rhombohedral Pt$_{2}$Te$_{3}$ [R$\bar{3}$m, no. 166], dilute Sn solute; r²SCAN+rVV10 (remark: it replaces Te); heat of solution ΔH$_{sol}$ at the solubility limit: 0.52 eV; volume change: -1.4 Å³ per solute atom
rhombohedral PtS$_{2}$ [R$\bar{3}$m, no. 166], Cl atom occupying a S lattice site (Cl$_{S}$), in the growth that favours it most; r²SCAN+rVV10 with HSE06 band edges; defect formation energy of the +1 charge state for E$_{F}$ at the valence band edge: 0.18 eV; defect formation energy of the 0 charge state for E$_{F}$ at the valence band edge: 1.48 eV; defect formation energy of the -1 charge state for E$_{F}$ at the valence band edge: 3.31 eV; defect formation energy of the -2 charge state for E$_{F}$ at the valence band edge: 5.55 eV; defect formation energy of the -3 charge state for E$_{F}$ at the valence band edge: 7.93 eV
MgV2O4 [I41/a], (110) surface, ending in half a plane of Mg over V2O4, pattern: 1 of 2 that end so, from the bulk band edges; r²SCAN+U; ionization potential (IP): 4.19 eV
stannite-type Cu$_{2}$FeSnSe$_{4}$(1 1 0) surface, terminated by a half layer of Se over 2 Cu; r2SCAN; WF: 5.29 eV
BaNiCuAs2 [I-4m2], (101) surface, ending in As over Cu and, on the other side, ending in As over Ni; r2SCAN; mean E$_{surf}$: 0.72 J m⁻²; average isotropic surface stress (positive = tensile): 1.1 N/m
triclinic CuWO$_{4}$(1 0 1) surface, terminated by O over O, from the bulk band edges; r2SCAN; electron affinity χ: 6.81 eV
tetragonal ordered Mg$_{0.5}$Cd$_{0.5}$GeP$_{2}$(1 0 1) surface [I$\bar{4}$, no. 82], terminated by a half layer of P over Mg, from the bulk band edges; HSE06; ionization potential (IP): 5.17 eV
wurtzite AlN, interstitial Au (Au$_{i}$); r²SCAN with HSE06 band edges (remark: further charges may be stable); PL FWHM (300 K, hole capture, initial charge -1): 0.61 eV